1. Ag₉Ga₂Sn intermetallic [#164]: optB86b-vdW (remark: doubtful: it includes the strain energy of another functional's geometry) enthalpy of mixing ΔH_mix from the Pm3̄m end members Ag₃Ga and Ag₃Sn 4.954 meV per atom